DFT results

compound  space group  system  functional  remark  isotropic ¹⁷⁷Hf hyperfine coupling a [MHz]  axial ¹⁷⁷Hf hyperfine coupling b (A∥ = a + 2b) [MHz]
monoclinic HfO2  #14  O vacancy defect, charge -1, spin 1/2, on the O site with 4 Hf at a mean 2.20 Å, about C1 symmetry, nucleus: Hf with 6 O at 2.05 to 2.25 Å, 3.39 Å from the atom with the most spin  DD-PBE0 on HSE06 geometries  hardly checked against measurements for such a metal; the orbital term is left out, and may be large; the isotropic part lacks core polarization  47.9  4.43